Computed values

As2La2Pd (P63/mmc, No. 194), +3% isotropic strain within the (0001) plane by optB88-vdW => DOS near EF (about ±0.2 eV) 0.115 states/eV per atom
ZrTiSe4 (P2/m), -2% uniaxial strain along [010] by HSE06+D3(BJ) => DOS near EF (about ±0.2 eV) 0.059 states/eV per atom, energy difference ΔE with respect to the unstrained lattice 3.576 meV per atom, axial stress under uniaxial loading (tensile positive) -2.539 GPa
CoNiSi3V (R3m, No. 160), +2.25% [1-100] uniaxial strain by DFT-r2SCAN => photon energy at which the absorption coefficient reaches 10 μm⁻¹ 1.211 eV, reflectance at 589 nm 50.94 %, 589 nm refractive index 4.684, absorption index k at 589 nm 2.424, 193 nm refractive index 1.784, absorption index k at 193 nm 2.593
CoNi6PtSi8 (Pm, No. 6), -3% biaxial strain parallel to (001), zero out-of-plane strain by DFT (LDA) => calculated energy band gap 0.00 eV
FePtTa3 (Cmme, No. 67) by DFT-PBEsol => calculated energy band gap 0.00 eV
Ba3O9Ti2Zr (Amm2, No. 38), +1% biaxial strain parallel to (001), zero out-of-plane strain by LAK => electron band mass 0.95 m_e
YNiGe2 (Cmcm), +2% biaxial strain in the (010) plane by DFT-r2SCAN => calculated energy band gap 0.00 eV
monoclinic O3Sc2 by DFT-HSE06 => calculated lowest direct bandgap 5.565 eV; vs expt.: O3Sc2 (Ia-3): band gap = 6.0 eV (approximate)
α-MnO4S, -1.2% isotropic strain within the (001) plane by DFT-r2SCAN => magnetic moment per atom 0.83 μB/atom
Na3Sc3Ga2N6 (P-6) by DFT-r2SCAN => calculated energy band gap 0.17 eV
PdPtGe (P63mc) by DFT-r2SCAN => DOS near EF (about ±0.2 eV) 0.316 states/eV per atom
Al2Co7 (P-3m1, No. 164), ferromagnetically ordered by DFT-r2SCAN (remark: doubtful: it includes the strain energy of another functional's geometry) => ΔEf -0.20 eV per atom
NbMoSi3C5 (R3m) by SevenNet-l3i5 (machine-learned potential) (remark: without LO-TO splitting) => highest Γ-point phonon frequency 840 1/cm
CoCu (P-6m2, No. 187), P = 2 GPa by DFT-PBEsol => magnetic moment per atom 0.76 μB/atom
AlCuTi2 (Pmmm, No. 47), P = 4 GPa by DFT-r2SCAN => longest center-to-vertex distance in the Ti coordination polyhedron 2.839 Å, volumetric strain -2.916 %
Hf2S2Se4Ti (P-3m1, No. 164) by DFT-HSE06 => calculated lowest direct bandgap 0.491 eV
MgNi8 (I4/mmm, No. 139), ferromagnetically ordered by DFT-r2SCAN => DOS near EF (about ±0.4 eV) 1.086 states/eV per atom, spin polarisation near the Fermi level -68.78 %, maximum site-projected spin moment 0.617 μB
CdCuGaPt (F-43m, No. 216) by DFT-HSE06 => min. optical phonon freq. at Γ (imag. as negative) 89.46 1/cm
AuRu5 (P4/mmm, No. 123) by DFT (LDA) => atomic volume 13.8 Å3/atom
AlLu2O6Sc (C2/m, No. 12), ε = +3% along [010], all other strain components zero by DFT-HSE06 => calculated energy band gap 5.42 eV
NbS5SeW2 (P3m1, No. 156) by r2SCAN+rVV10 => ρ 6.830 g cm⁻³, ⟨dNN⟩ 2.450 Å, cell parameter a 3.298 Å, c lattice constant 18.06 Å, avg. NN distance at the W site (6 neighbors) 2.428 Å
CuMn5Pt6 (C2/m, No. 12) by DFT-r2SCAN (remark: not the ground state) => magnetic moment per atom 1.87 μB/atom
S4Se4SiSn3 (P2/m, No. 10), -0.75% isotropic strain within the (100) plane by mBJ => mh* (harmonic average over directions) 0.539 m_e
Hf3AuN (Pm-3m) by DFT-HSE06 (remark: doubtful: it includes the strain energy of another functional's geometry) => ΔEf -0.96 eV per atom